Relaxed structures from a DFT study of Ti on Mo's site beside a vacancy of Te in free-standing monolayer 2H-MoTe2

They can include metastable forms and reference structures, such as a clean host or a free molecule. Learned potentials proposed many of the starting structures, and made any amorphous part.

A slab (Mo35Te71Ti, charge -1, net moment 1 μB), relaxed in HSE06:
107
Lattice="21.0747 0 0 -10.5374 18.2512 0 0 0 20" pbc="T T F"
Te 13.912 1.926 8.131
Te -3.482 8.25 8.129
Te -8.783 17.251 8.123
Te 17.436 1.828 8.204
Te 7.02 2.036 8.188
Te 10.494 2.017 8.234
Te 3.48 2.075 8.186
Te 12.362 5.044 8.219
Te 8.816 5.078 8.206
Te -1.626 5.213 8.218
Te 1.812 5.158 8.153
Te 7.054 8.12 8.204
Te 10.576 8.102 8.234
Te 14.109 8.069 8.219
Te 0.025 8.223 8.206
Te 3.535 8.157 8.212
Te 12.306 11.141 8.204
Te -5.274 11.181 8.235
Te -1.755 11.22 8.203
Te 1.754 11.191 8.192
Te 5.269 11.151 8.219
Te 8.793 11.152 8.211
Te -7.027 14.202 8.189
Te -3.539 14.223 8.196
Te -0.041 14.208 8.215
Te 3.466 14.162 8.201
Te 6.983 14.159 8.196
Te 5.132 17.139 8.177
Te -1.802 17.239 8.195
Te 1.675 17.193 8.201
Te 8.706 17.191 8.168
Te 16.003 4.955 8.321
Te 5.297 5.076 8.259
Te 10.541 14.218 8.272
Te -5.319 17.278 8.266
Mo 7.038 0.038 10
Mo 3.418 0.089 10
Te -0.502 2.307 10.001
Mo 15.59 2.755 10
Mo 5.284 2.991 10
Mo 12.289 3.009 10
Mo 8.744 3.059 10
Mo 1.896 3.234 10
Mo 18.052 3.747 10
Mo 14.132 6.038 10.001
Mo 3.517 6.143 10
Mo 7.089 6.109 10
Mo 10.592 6.05 10
Mo 0.165 6.229 10
Mo -3.346 6.383 10
Mo -5.229 9.123 10
Mo 5.299 9.127 10
Mo 8.796 9.129 10
Mo 12.357 9.114 10
Mo -1.776 9.213 10
Mo 1.78 9.207 10
Mo 10.556 12.132 10
Mo -3.502 12.218 10
Mo 0.002 12.189 10
Mo 3.489 12.164 10
Mo 7.024 12.158 10
Mo 14.027 12.19 10
Mo 5.204 15.143 10
Mo -5.291 15.189 10
Mo -1.803 15.23 10
Mo 1.72 15.188 10
Mo 8.684 15.175 10
Mo -8.708 15.25 10
Ti 10.539 17.911 10
Mo 6.851 18.041 10
Mo -0.054 18.213 10
Mo 3.399 18.206 10
Te 16.003 4.954 11.68
Te 5.297 5.076 11.741
Te 10.541 14.218 11.728
Te -5.319 17.278 11.734
Te 17.436 1.828 11.796
Te 7.02 2.036 11.812
Te 10.494 2.017 11.767
Te 3.479 2.074 11.813
Te 12.361 5.044 11.782
Te 8.816 5.078 11.794
Te -1.626 5.213 11.783
Te 1.812 5.158 11.847
Te 7.053 8.12 11.796
Te 10.576 8.102 11.766
Te 14.109 8.069 11.782
Te 0.025 8.223 11.794
Te 3.535 8.157 11.788
Te 12.306 11.141 11.796
Te -5.274 11.181 11.765
Te -1.755 11.22 11.797
Te 1.754 11.191 11.808
Te 5.269 11.151 11.781
Te 8.793 11.153 11.79
Te -7.027 14.201 11.81
Te -3.54 14.223 11.804
Te -0.041 14.208 11.785
Te 3.466 14.162 11.8
Te 6.983 14.159 11.804
Te 5.132 17.139 11.823
Te -1.802 17.239 11.805
Te 1.675 17.193 11.8
Te 8.706 17.191 11.833
Te 13.912 1.926 11.87
Te -3.482 8.25 11.872
Te -8.783 17.25 11.877

A slab (Mo35Te71Ti, charge -1, net moment 3 μB), relaxed in HSE06:
107
Lattice="21.0747 0 0 -10.5374 18.2512 0 0 0 20" pbc="T T F"
Te 13.926 1.927 8.135
Te 3.49 2.057 8.14
Te 1.794 5.18 8.111
Te -3.479 8.252 8.131
Te 8.686 17.159 8.147
Te 17.465 1.826 8.21
Te 7.01 2.044 8.205
Te 10.503 2.019 8.226
Te 12.37 5.044 8.224
Te 5.291 5.081 8.229
Te 8.817 5.079 8.209
Te -1.608 5.216 8.216
Te 7.054 8.117 8.207
Te 10.582 8.099 8.227
Te 14.115 8.066 8.221
Te 0.017 8.232 8.206
Te 3.533 8.151 8.221
Te 5.265 11.148 8.209
Te 8.793 11.146 8.213
Te 12.309 11.139 8.21
Te -5.274 11.181 8.23
Te -1.758 11.229 8.202
Te 1.751 11.192 8.194
Te 6.976 14.147 8.198
Te -7.035 14.205 8.189
Te -3.542 14.227 8.201
Te -0.041 14.212 8.209
Te 3.464 14.162 8.202
Te 5.136 17.141 8.18
Te -1.802 17.244 8.196
Te 1.676 17.196 8.203
Te -8.798 17.269 8.164
Te -5.313 17.269 8.243
Te 16.021 4.951 8.325
Te 10.537 14.208 8.256
Mo 7.02 0.022 9.998
Mo 3.473 0.103 9.998
Te -0.426 2.259 9.996
Mo 15.614 2.752 10.002
Mo 5.252 3.034 9.997
Mo 12.294 3.006 10.001
Mo 8.762 3.058 9.999
Mo 2.038 3.316 10.001
Mo 18.081 3.746 10.001
Mo 14.147 6.035 10.002
Mo 3.527 6.115 9.998
Mo 7.067 6.097 9.998
Mo 10.595 6.058 10
Mo 0.189 6.237 10.001
Mo -3.329 6.383 10.002
Mo -5.225 9.128 10.001
Mo 5.299 9.137 9.999
Mo 8.806 9.119 9.999
Mo 12.357 9.106 10.001
Mo -1.775 9.223 10.001
Mo 1.765 9.204 9.999
Mo 7.013 12.143 10
Mo 10.553 12.137 10
Mo -7.038 12.19 10
Mo -3.508 12.216 10
Mo -0.001 12.199 9.999
Mo 3.493 12.159 9.999
Mo 5.201 15.144 10
Mo -8.728 15.23 9.999
Mo -5.299 15.204 9.998
Mo -1.796 15.233 9.999
Mo 1.715 15.187 10
Mo 8.69 15.15 10
Ti 10.443 17.922 9.997
Mo 6.866 18.034 10.001
Mo -0.055 18.224 9.999
Mo 3.404 18.206 10.001
Te 16.022 4.951 11.679
Te 10.537 14.209 11.743
Te 17.466 1.826 11.791
Te 7.01 2.044 11.79
Te 10.501 2.019 11.774
Te 12.369 5.044 11.779
Te 5.291 5.08 11.767
Te 8.816 5.079 11.789
Te -1.606 5.215 11.786
Te 7.053 8.116 11.79
Te 10.581 8.1 11.773
Te 14.114 8.067 11.782
Te 0.018 8.233 11.795
Te 3.533 8.151 11.776
Te 5.265 11.148 11.789
Te 8.793 11.145 11.786
Te 12.309 11.14 11.79
Te -5.274 11.182 11.771
Te -1.758 11.23 11.798
Te 1.751 11.192 11.805
Te 6.977 14.147 11.801
Te -7.034 14.206 11.808
Te -3.543 14.228 11.797
Te -0.042 14.212 11.79
Te 3.463 14.162 11.798
Te 5.136 17.14 11.822
Te -1.803 17.244 11.801
Te 1.675 17.196 11.797
Te -8.798 17.271 11.831
Te -5.314 17.269 11.752
Te 13.926 1.926 11.868
Te 3.493 2.056 11.857
Te 1.796 5.182 11.889
Te -3.478 8.253 11.872
Te 8.689 17.159 11.85

A slab (Mo35Te71Ti, charge -1, net moment 1 μB), relaxed in HSE06:
107
Lattice="21.0747 0 0 -10.5374 18.2512 0 0 0 20" pbc="T T F"
Te 13.931 1.928 8.13
Te 3.497 2.05 8.129
Te 1.79 5.177 8.123
Te -3.482 8.254 8.127
Te -8.796 17.26 8.149
Te 17.474 1.831 8.205
Te 7.015 2.039 8.197
Te 10.503 2.018 8.231
Te 12.367 5.043 8.218
Te 8.812 5.078 8.206
Te -1.623 5.223 8.195
Te 7.05 8.116 8.205
Te 10.577 8.1 8.232
Te 14.112 8.066 8.216
Te 0.02 8.229 8.211
Te 3.536 8.16 8.204
Te 5.266 11.148 8.214
Te 8.793 11.147 8.209
Te 12.308 11.139 8.204
Te -5.274 11.183 8.234
Te -1.756 11.226 8.196
Te 1.753 11.19 8.193
Te 6.973 14.144 8.189
Te -7.026 14.2 8.181
Te -3.537 14.225 8.196
Te -0.039 14.21 8.213
Te 3.466 14.162 8.199
Te 5.139 17.14 8.176
Te -1.799 17.242 8.192
Te 1.68 17.196 8.2
Te 8.691 17.157 8.159
Te 16.018 4.951 8.322
Te 5.28 5.074 8.254
Te 10.542 14.215 8.273
Te -5.319 17.271 8.264
Mo 7.036 0.03 9.999
Mo 3.44 0.112 10
Te -0.419 2.256 9.992
Mo 15.619 2.751 9.997
Mo 5.259 2.998 10
Mo 12.303 3.009 9.998
Mo 8.753 3.06 9.999
Mo 2.055 3.296 10.001
Mo 18.084 3.751 9.996
Mo 14.142 6.036 9.998
Mo 7.074 6.103 9.999
Mo 10.591 6.05 9.998
Mo 0.155 6.224 9.999
Mo 3.502 6.155 10
Mo -3.33 6.384 9.997
Mo -5.227 9.123 9.998
Mo 5.292 9.129 9.999
Mo 8.797 9.124 9.999
Mo 12.36 9.109 9.998
Mo -1.776 9.223 9.998
Mo 1.784 9.199 9.999
Mo 7.017 12.147 9.998
Mo 10.555 12.127 9.999
Mo -3.498 12.216 9.998
Mo -0.001 12.189 9.998
Mo 3.49 12.162 9.998
Mo 14.029 12.193 9.999
Mo 5.206 15.139 9.998
Mo -8.697 15.238 9.999
Mo -5.294 15.182 9.999
Mo -1.798 15.233 9.998
Mo 1.722 15.188 9.998
Mo 8.668 15.151 9.998
Ti 10.481 17.914 9.998
Mo 6.861 18.043 9.997
Mo -0.051 18.215 9.998
Mo 3.408 18.208 9.997
Te 16.018 4.951 11.672
Te 5.28 5.075 11.745
Te 10.542 14.215 11.724
Te -5.319 17.271 11.734
Te 17.475 1.831 11.788
Te 7.015 2.039 11.801
Te 10.504 2.018 11.765
Te 12.367 5.043 11.777
Te 8.812 5.078 11.791
Te -1.623 5.221 11.8
Te 7.05 8.117 11.793
Te 10.578 8.099 11.765
Te 14.112 8.066 11.78
Te 0.019 8.229 11.786
Te 3.536 8.161 11.794
Te 5.266 11.148 11.783
Te 8.792 11.148 11.788
Te 12.308 11.138 11.793
Te -5.274 11.182 11.762
Te -1.756 11.226 11.8
Te 1.753 11.19 11.804
Te 6.973 14.145 11.807
Te -7.026 14.2 11.817
Te -3.537 14.224 11.801
Te -0.039 14.21 11.784
Te 3.466 14.162 11.797
Te 5.139 17.14 11.819
Te -1.799 17.242 11.805
Te 1.681 17.196 11.796
Te 8.691 17.158 11.836
Te -8.797 17.261 11.849
Te 13.932 1.928 11.865
Te 3.498 2.049 11.871
Te 1.79 5.178 11.877
Te -3.482 8.253 11.869

A slab (Mo35Te71Ti, charge -2), relaxed in r2SCAN+rVV10:
107
Lattice="21.2375 0 0 -10.6187 18.3922 0 0 0 20" pbc="T T F"
Te 7.03 2.043 8.122
Te 10.619 2.042 8.107
Te 14.207 2.043 8.122
Te 5.263 5.093 8.136
Te 8.833 5.105 8.097
Te 12.404 5.105 8.097
Te 15.974 5.094 8.136
Te -3.513 8.146 8.125
Te 3.512 8.146 8.124
Te 7.063 8.172 8.098
Te 10.619 8.18 8.094
Te 14.174 8.172 8.098
Te -5.298 11.239 8.108
Te -1.764 11.228 8.115
Te 1.764 11.228 8.116
Te 5.297 11.239 8.108
Te 8.844 11.259 8.101
Te 12.393 11.259 8.101
Te -7.081 14.328 8.11
Te -3.547 14.315 8.115
Te 0 14.304 8.114
Te 3.546 14.315 8.115
Te 7.081 14.328 8.11
Te 10.619 14.351 8.142
Te -1.783 17.374 8.109
Te 1.782 17.374 8.109
Te 3.387 2.057 8.201
Te 17.85 2.057 8.202
Te -1.699 5.02 8.185
Te 1.698 5.019 8.185
Te 0 8.125 8.167
Te -8.896 17.447 8.191
Te -5.355 17.399 8.15
Te 5.354 17.399 8.15
Te 8.895 17.447 8.191
Mo 7.081 -0.001 9.914
Mo 14.157 -0.001 9.914
Mo 5.277 3.06 9.936
Mo 8.835 3.065 9.892
Mo 12.402 3.065 9.892
Mo 15.96 3.061 9.936
Mo -3.506 6.127 9.94
Mo 3.505 6.127 9.94
Mo 7.069 6.133 9.895
Mo 10.619 6.128 9.881
Mo 14.169 6.133 9.895
Mo -5.296 9.19 9.898
Mo -1.771 9.199 9.924
Mo 1.771 9.198 9.924
Mo 5.296 9.19 9.898
Mo 8.84 9.201 9.883
Mo 12.397 9.201 9.883
Mo -7.066 12.269 9.896
Mo -3.529 12.263 9.902
Mo 0 12.259 9.907
Mo 3.529 12.263 9.902
Mo 7.065 12.269 9.896
Mo 10.619 12.266 9.896
Mo -8.814 15.317 9.933
Mo -5.311 15.326 9.916
Mo -1.77 15.331 9.903
Mo 1.769 15.331 9.903
Mo 5.311 15.326 9.916
Mo 8.814 15.317 9.933
Mo 0 18.385 9.896
Mo 3.535 0.032 9.978
Mo 17.702 0.032 9.979
Mo 0 6.098 9.993
Ti 0 0.059 10.062
Mo -1.689 3.082 10.071
Mo 1.689 3.082 10.071
Te 7.076 2.047 11.701
Te 10.619 2.047 11.676
Te 14.161 2.047 11.701
Te 5.306 5.113 11.703
Te 8.848 5.111 11.677
Te 12.389 5.111 11.677
Te 15.931 5.113 11.703
Te -3.542 8.182 11.713
Te 0 8.19 11.729
Te 3.542 8.181 11.714
Te 7.078 8.178 11.682
Te 10.618 8.178 11.667
Te 14.159 8.178 11.682
Te -5.304 11.238 11.687
Te -1.769 11.249 11.706
Te 1.769 11.249 11.706
Te 5.304 11.238 11.687
Te 8.846 11.243 11.68
Te 12.392 11.244 11.68
Te -7.064 14.292 11.717
Te -3.535 14.306 11.698
Te 0 14.309 11.694
Te 3.534 14.306 11.698
Te 7.064 14.292 11.718
Te 10.618 14.312 11.693
Te -5.3 17.369 11.721
Te -1.765 17.372 11.698
Te 1.765 17.372 11.699
Te 5.3 17.369 11.722
Te 3.529 2.063 11.78
Te 17.709 2.063 11.78
Te -1.783 5.119 11.807
Te 1.782 5.119 11.807
Te -8.841 17.343 11.791
Te 8.841 17.343 11.791
Te 0 2.049 11.906

A slab (Mo35Te71Ti, charge -2), relaxed in r2SCAN+rVV10:
107
Lattice="21.2375 0 0 -10.6187 18.3922 0 0 0 20" pbc="T T F"
Te 7.023 2.042 8.089
Te 10.619 2.042 8.072
Te 14.214 2.042 8.089
Te 5.263 5.094 8.093
Te 8.833 5.104 8.064
Te 12.405 5.104 8.064
Te 15.975 5.094 8.093
Te -3.508 8.142 8.096
Te 0 8.124 8.134
Te 3.509 8.142 8.096
Te 7.061 8.173 8.067
Te 10.619 8.18 8.059
Te 14.177 8.173 8.067
Te -5.297 11.24 8.076
Te -1.764 11.228 8.089
Te 1.764 11.228 8.089
Te 5.297 11.24 8.076
Te 8.844 11.258 8.071
Te 12.394 11.259 8.072
Te -7.085 14.33 8.084
Te -3.549 14.317 8.088
Te 0 14.305 8.083
Te 3.549 14.316 8.087
Te 7.085 14.33 8.083
Te 10.619 14.347 8.105
Te -5.361 17.403 8.116
Te -1.785 17.376 8.08
Te 1.784 17.375 8.08
Te 5.361 17.402 8.116
Te 3.359 2.064 8.185
Te 17.878 2.063 8.184
Te -1.685 5.012 8.156
Te 1.685 5.013 8.155
Te -8.905 17.453 8.169
Te 8.905 17.453 8.169
Mo 10.619 6.13 9.846
Mo 3.533 0.029 9.95
Mo 7.072 -0.001 9.883
Mo 14.165 -0.001 9.882
Mo 17.705 0.029 9.949
Mo 5.272 3.074 9.901
Mo 8.835 3.062 9.857
Mo 12.403 3.062 9.857
Mo 15.965 3.072 9.9
Mo -3.511 6.116 9.906
Mo 3.512 6.117 9.906
Mo 7.063 6.13 9.86
Mo 14.175 6.13 9.86
Mo -5.294 9.191 9.866
Mo -1.765 9.195 9.895
Mo 1.766 9.194 9.895
Mo 5.294 9.191 9.866
Mo 8.843 9.198 9.851
Mo 12.395 9.198 9.851
Mo -7.063 12.268 9.866
Mo -3.532 12.262 9.873
Mo 0 12.262 9.879
Mo 3.532 12.262 9.873
Mo 7.063 12.267 9.866
Mo 10.619 12.268 9.865
Mo -8.826 15.312 9.904
Mo -5.314 15.334 9.887
Mo -1.768 15.331 9.873
Mo 1.768 15.331 9.873
Mo 5.314 15.333 9.886
Mo 8.826 15.312 9.904
Mo 0 18.39 9.864
Ti 0 0.115 10.037
Mo -1.615 3.066 10.037
Mo 1.613 3.067 10.037
Mo 0 6.107 9.969
Te 10.619 2.049 11.644
Te 8.847 5.111 11.64
Te 12.391 5.11 11.64
Te 7.078 8.176 11.648
Te 10.619 8.176 11.637
Te 14.16 8.175 11.648
Te 8.845 11.241 11.647
Te 12.392 11.242 11.647
Te 14.169 2.05 11.665
Te 3.502 2.076 11.727
Te 7.069 2.05 11.665
Te 17.734 2.075 11.728
Te 5.306 5.113 11.676
Te 15.931 5.112 11.675
Te -3.54 8.174 11.679
Te 0 8.192 11.708
Te 3.541 8.174 11.679
Te -5.304 11.237 11.659
Te -1.77 11.249 11.675
Te 1.77 11.249 11.675
Te 5.304 11.237 11.659
Te -7.067 14.294 11.686
Te -3.537 14.308 11.666
Te 0 14.311 11.667
Te 3.537 14.308 11.666
Te 7.067 14.294 11.685
Te 10.619 14.307 11.67
Te -5.304 17.374 11.696
Te -1.768 17.376 11.665
Te 1.768 17.376 11.665
Te 5.304 17.373 11.695
Te -1.78 5.103 11.764
Te 1.781 5.104 11.765
Te -8.849 17.348 11.754
Te 8.849 17.348 11.754
Te -0.001 2.049 11.941

A slab (Mo35Te71Ti, charge -2, net moment 2 μB), relaxed in r2SCAN+rVV10:
107
Lattice="21.2375 0 0 -10.6187 18.3922 0 0 0 20" pbc="T T F"
Te 8.839 5.11 8.133
Te 12.398 5.11 8.133
Te -3.525 8.166 8.143
Te 3.524 8.166 8.143
Te 7.068 8.173 8.134
Te 10.618 8.183 8.144
Te 14.168 8.173 8.134
Te -1.764 11.234 8.138
Te 1.764 11.234 8.138
Te 8.847 11.26 8.131
Te 12.39 11.26 8.131
Te -7.067 14.317 8.13
Te -3.537 14.31 8.139
Te 3.536 14.31 8.139
Te 7.066 14.317 8.13
Te -1.773 17.369 8.137
Te 1.773 17.37 8.137
Te 3.48 2.035 8.177
Te 7.063 2.04 8.15
Te 10.618 2.041 8.155
Te 14.174 2.04 8.15
Te 17.757 2.036 8.177
Te -1.743 5.048 8.197
Te 1.742 5.047 8.197
Te 5.268 5.091 8.207
Te 15.969 5.091 8.207
Te 0 8.138 8.206
Te -5.3 11.243 8.151
Te 5.299 11.243 8.151
Te 0 14.304 8.152
Te 10.618 14.368 8.205
Te -8.86 17.427 8.185
Te -5.334 17.39 8.204
Te 5.333 17.39 8.204
Te 8.86 17.428 8.185
Mo 8.838 3.074 9.934
Mo 12.398 3.074 9.934
Mo 7.091 6.142 9.938
Mo 10.618 6.122 9.925
Mo 14.146 6.142 9.938
Mo -5.301 9.186 9.933
Mo 5.3 9.186 9.933
Mo 8.833 9.212 9.923
Mo 12.403 9.212 9.923
Mo -7.077 12.276 9.931
Mo -3.517 12.27 9.934
Mo 0 12.251 9.937
Mo 3.516 12.27 9.934
Mo 7.076 12.276 9.931
Mo 10.618 12.258 9.931
Mo -5.301 15.296 9.948
Mo -1.774 15.332 9.937
Mo 1.773 15.332 9.937
Mo 5.301 15.296 9.948
Mo 0 18.37 9.935
Mo 7.114 0.006 9.951
Mo 14.123 0.007 9.951
Mo 3.532 0.052 10.003
Mo 17.704 0.052 10.003
Mo 5.303 3.008 9.973
Mo 15.934 3.008 9.973
Mo 0 6.081 9.999
Mo -3.486 6.17 9.974
Mo 3.485 6.17 9.974
Mo -1.792 9.215 9.951
Mo 1.791 9.215 9.951
Mo -8.765 15.34 9.961
Mo 8.765 15.34 9.961
Mo 1.939 3.14 10.1
Mo 19.298 3.141 10.1
Ti 10.619 18.252 10.075
Te 0 2.05 11.638
Te 10.618 2.042 11.711
Te 5.302 5.111 11.714
Te 8.852 5.115 11.728
Te 12.385 5.115 11.728
Te 15.935 5.111 11.713
Te 0 8.185 11.728
Te 7.08 8.183 11.726
Te 10.618 8.184 11.7
Te 14.157 8.183 11.726
Te -5.304 11.244 11.712
Te 5.303 11.244 11.712
Te -1.767 11.25 11.742
Te 1.766 11.25 11.742
Te 8.848 11.251 11.722
Te 12.389 11.251 11.722
Te -3.527 14.301 11.739
Te 0 14.304 11.721
Te 3.526 14.301 11.739
Te 10.618 14.335 11.691
Te -5.29 17.362 11.73
Te -1.758 17.363 11.744
Te 1.758 17.363 11.744
Te 5.289 17.363 11.73
Te 7.106 2.04 11.751
Te 14.131 2.041 11.751
Te -3.546 8.203 11.759
Te 3.545 8.203 11.759
Te -7.054 14.286 11.761
Te 7.053 14.286 11.761
Te -8.81 17.33 11.842
Te 8.809 17.331 11.842
Te 3.61 2.033 11.87
Te 17.626 2.033 11.87
Te -1.787 5.168 11.858
Te 1.786 5.167 11.858

A slab (Mo35Te71Ti, charge -2), relaxed in r2SCAN+rVV10:
107
Lattice="21.2375 0 0 -10.6187 18.3922 0 0 0 20" pbc="T T F"
Te 3.593 2.008 8.103
Te 17.643 2.007 8.102
Te -1.767 5.144 8.095
Te 1.764 5.144 8.094
Te -8.79 17.368 8.115
Te 8.787 17.367 8.114
Te 7.119 2.031 8.165
Te 10.618 2.038 8.239
Te 14.116 2.031 8.164
Te 8.843 5.115 8.188
Te 12.392 5.115 8.188
Te -3.541 8.213 8.157
Te 3.539 8.213 8.157
Te 7.074 8.178 8.187
Te 10.617 8.186 8.239
Te 14.161 8.178 8.188
Te -5.301 11.244 8.239
Te -1.762 11.247 8.177
Te 1.76 11.247 8.177
Te 5.298 11.244 8.239
Te 8.848 11.258 8.19
Te 12.387 11.258 8.19
Te -7.04 14.286 8.155
Te -3.523 14.301 8.182
Te -0.001 14.3 8.229
Te 3.52 14.301 8.182
Te 7.037 14.285 8.155
Te -1.757 17.357 8.177
Te 1.754 17.357 8.177
Te 5.261 5.092 8.308
Te 15.974 5.091 8.308
Te -0.001 8.147 8.299
Te 10.617 14.379 8.309
Te -5.293 17.372 8.276
Te 5.29 17.372 8.276
Mo 7.169 0.027 9.997
Mo 14.065 0.027 9.997
Mo 3.509 0.079 9.998
Mo 17.726 0.078 9.998
Te -0.002 2.038 10.02
Mo 5.35 2.915 9.998
Mo 15.886 2.914 9.998
Mo 8.821 3.084 9.996
Mo 12.414 3.085 9.996
Mo 2.254 3.348 10.004
Mo 18.98 3.348 10.004
Mo -0.001 5.979 9.998
Mo 10.617 6.1 9.996
Mo -3.408 6.249 9.998
Mo 3.405 6.249 9.998
Mo 7.117 6.162 9.996
Mo 14.118 6.161 9.996
Mo -1.842 9.245 9.996
Mo 1.84 9.245 9.996
Mo 5.297 9.162 9.996
Mo 8.811 9.227 9.996
Mo 12.424 9.227 9.996
Mo 15.937 9.162 9.996
Mo -0.001 12.227 9.996
Mo 10.617 12.234 9.997
Mo -7.097 12.289 9.996
Mo -3.488 12.283 9.996
Mo 3.485 12.283 9.996
Mo 7.094 12.288 9.997
Mo -5.293 15.247 9.997
Mo 5.291 15.247 9.997
Mo -1.791 15.34 9.996
Mo 1.788 15.34 9.996
Mo -8.678 15.359 9.997
Mo 8.675 15.359 9.997
Ti 10.616 17.828 10.001
Mo -0.001 18.337 9.996
Te 5.263 5.093 11.686
Te 15.972 5.092 11.686
Te -0.001 8.149 11.695
Te 10.617 14.378 11.685
Te -5.292 17.371 11.718
Te 5.289 17.371 11.718
Te 7.121 2.031 11.829
Te 10.618 2.038 11.752
Te 14.114 2.031 11.829
Te 8.844 5.115 11.804
Te 12.391 5.115 11.804
Te -3.542 8.215 11.836
Te 3.539 8.215 11.836
Te 7.074 8.179 11.805
Te 10.617 8.185 11.752
Te 14.16 8.178 11.804
Te -5.301 11.244 11.753
Te -1.762 11.248 11.815
Te 1.76 11.248 11.815
Te 5.298 11.243 11.753
Te 8.848 11.258 11.803
Te 12.387 11.258 11.803
Te -7.039 14.285 11.839
Te -3.522 14.3 11.811
Te -0.001 14.3 11.763
Te 3.52 14.3 11.81
Te 7.037 14.285 11.839
Te -1.756 17.357 11.816
Te 1.754 17.357 11.816
Te 3.597 2.006 11.897
Te 17.639 2.005 11.897
Te -1.768 5.15 11.906
Te 1.765 5.149 11.906
Te -8.788 17.367 11.882
Te 8.785 17.367 11.883

A slab (Mo35Te71Ti, charge -2, net moment 2 μB), relaxed in HSE06:
107
Lattice="21.0747 0 0 -10.5374 18.2512 0 0 0 20" pbc="T T F"
Te 8.772 5.068 8.143
Te 12.303 5.068 8.143
Te -3.5 8.107 8.148
Te 3.5 8.107 8.148
Te 7.017 8.106 8.144
Te 14.059 8.106 8.144
Te -1.751 11.148 8.143
Te 1.751 11.148 8.144
Te 8.781 11.167 8.144
Te 12.295 11.167 8.144
Te -7.01 14.199 8.138
Te -3.509 14.196 8.146
Te 3.509 14.196 8.146
Te 7.011 14.199 8.139
Te -1.758 17.232 8.143
Te 1.758 17.232 8.143
Te 3.464 2.015 8.178
Te 7.013 2.02 8.156
Te 10.538 2.022 8.17
Te 14.062 2.02 8.156
Te 17.61 2.015 8.179
Te -1.736 5.02 8.193
Te 1.736 5.019 8.194
Te 5.228 5.05 8.225
Te 15.847 5.05 8.224
Te 0 8.079 8.217
Te 10.538 8.115 8.165
Te -5.261 11.152 8.168
Te 5.261 11.152 8.169
Te 0 14.192 8.164
Te 10.538 14.25 8.226
Te -5.289 17.248 8.215
Te 5.289 17.248 8.216
Te -8.789 17.278 8.19
Te 8.789 17.278 8.19
Mo 8.766 3.049 9.937
Mo 12.309 3.05 9.938
Mo 7.043 6.094 9.943
Mo 10.537 6.064 9.932
Mo 14.032 6.094 9.943
Mo 5.261 9.106 9.938
Mo 8.761 9.138 9.931
Mo 12.314 9.138 9.931
Mo 15.814 9.106 9.938
Mo -7.027 12.178 9.937
Mo -3.484 12.176 9.937
Mo 0 12.15 9.938
Mo 3.485 12.176 9.937
Mo 7.028 12.178 9.937
Mo 10.538 12.151 9.939
Mo -1.764 15.213 9.938
Mo 1.764 15.213 9.938
Mo 0 18.22 9.937
Mo 3.506 0.046 10
Mo 7.066 0.004 9.951
Mo 14.008 0.004 9.952
Mo 17.569 0.045 10.001
Mo 5.268 2.973 9.973
Mo 15.805 2.974 9.974
Mo 0 6.03 9.994
Mo -3.454 6.133 9.976
Mo 3.454 6.133 9.976
Mo -1.784 9.148 9.951
Mo 1.785 9.148 9.951
Mo -8.688 15.214 9.966
Mo -5.258 15.166 9.951
Mo 5.259 15.166 9.951
Mo 8.689 15.214 9.967
Mo 1.936 3.127 10.093
Mo 19.138 3.129 10.093
Ti 10.536 18.077 10.08
Te -0.001 2.026 11.624
Te 7.053 2.018 11.749
Te 10.537 2.022 11.702
Te 14.021 2.018 11.75
Te 5.258 5.067 11.7
Te 8.783 5.07 11.728
Te 12.292 5.07 11.729
Te 15.818 5.067 11.701
Te 0 8.122 11.713
Te 7.025 8.115 11.728
Te 10.538 8.116 11.696
Te 14.05 8.115 11.728
Te -5.261 11.153 11.704
Te -1.752 11.163 11.739
Te 1.752 11.162 11.739
Te 5.262 11.153 11.704
Te 8.78 11.158 11.725
Te 12.296 11.158 11.725
Te -3.498 14.187 11.737
Te 0 14.191 11.711
Te 3.498 14.187 11.737
Te 10.538 14.22 11.684
Te -5.247 17.224 11.719
Te -1.744 17.225 11.74
Te 1.744 17.226 11.74
Te 5.247 17.224 11.718
Te -3.517 8.143 11.759
Te 3.517 8.142 11.759
Te -6.995 14.17 11.762
Te 6.995 14.17 11.762
Te -8.736 17.189 11.841
Te 8.735 17.188 11.842
Te 3.585 2.011 11.862
Te 17.489 2.011 11.861
Te -1.771 5.133 11.854
Te 1.771 5.133 11.853
